GGA-PBEsol run on orthorhombic Mo1 Ru7 (No. 35), neutral Mo vacancy (VMo), 32 atoms per supercell finished: mean radial displacement of the defect's first coordination shell (positive outward) = -0.025 Å, largest atomic shift in the host crystal = 0.053 Å
GGA-PBEsol run on ZrSnSe4, sheet finished: a-axis lattice constant = 3.740 Å, b lattice parameter = 6.634 Å, avg. NN distance r_NN = 2.680 Å, vertical height h between the lowest and highest atoms = 3.185 Å, avg. distance from Zr to its 6 NNs = 2.688 Å
LDA run on monoclinic C1 Ge4 Si4 Sn1 (No. 8), neutral Si vacancy (VSi) (site 3 of 4), 30 atoms per supercell finished: DOS near E_F (about ±0.4 eV) = 0.155 states/eV per atom
GGA-PBE run on Sc2AlN3 (P-3m1), neutral Sc vacancy (site 3 of 3), 48-atom cell, from the pure elements finished: ΔE_f = 9.27 eV